Computed values

Formula	Symmetry	Case	Method	Formation enthalpy [eV per atom]	experiment
Sc4Sb3Te	Cmmm, No. 65	-	r²SCAN+rVV10	-1.2	-
NbSe3	P2_1/m, No. 11	-	r²SCAN+rVV10	-0.8	-
CoAl31	Pm-3m, No. 221	-	r2SCAN	0.0	-
GdIr3B2	P6/mmm, No. 191	-	r2SCAN	-0.7	-
BaTaO2N	P4/mmm, No. 123	-	HSE06	-2.4	-
tetragonal scheelite BiVO4	-	-	r2SCAN	-2.1	-
Y2Mo4O15	P2_1/c, No. 14	-	HSE06	-2.4	-
PdIn12V3O28	P1, No. 1	-	r2SCAN	-1.8	-
ScMg3Au2	Pmc2_1, No. 26	-	r2SCAN	-0.6	-
SrAg2GeS4	I222, No. 23	-	r2SCAN	-0.9	-
hexagonal CuS	-	spin-restricted	r²SCAN+rVV10	-0.3	CuS (hexagonal, P63/mmc): formation enthalpy -52.3 kJ/mol (298 K)
EuMgPd	Pnma, No. 62	-	r2SCAN	-0.6	-
Ti4FeSb2	I4/mcm, No. 140	-	PBEsol	-0.5	-
rhombohedral Cr2Se3	R-3	-	r2SCAN	-0.8	Cr2Se3 (phase not stated): formation enthalpy -268 kJ/mol (derived from transport rate data, chemical transport rates)
Nb3VO8	Cmmm, No. 65	-	r²SCAN+U	-2.9	-
La4O	Pm-3m, No. 221	-	r²SCAN+rVV10	-1.2	-